crystal & symmetry & theory & energy of formation [eV per atom] \\
\hline
YGa3N4 & R3m & DFT-HSE06 & -0.64 \\